crystal & symmetry & method & remark & highest optical phonon frequency at Γ [cm⁻¹] \\
\hline
Al2SeS & Cm & rev-vdW-DF2 & without LO-TO splitting & 464 \\